Computed values

compound & system & theory & remark & hole capture cross section by direct multiphonon emission at 300 K for the defect in charge state +4 [cm²] \\
\hline
4H-SiC & Al on the C site, quasi-cubic C site, spin moment 0 μB in charge state +5 and 1 μB in charge state +4 & HISS + one-dimensional multiphonon theory with HSE06 coupling & it has rearranged away from the named sites; an unsure charge correction; the repulsion is overstated; such values missed their lab check badly, and real capture can be far faster & 1.1e-23 \\